TaF5 adsorbed on the clean NiAl(110) surface, coverage 1.08 per nm², intact / r²SCAN+rVV10 / shortest bond from adsorbate Ta to surface Ni: 2.48 Å / shortest bond from adsorbate F to surface Al: 1.80 Å / largest change in Ta-F bond length on adsorption: 0.308 Å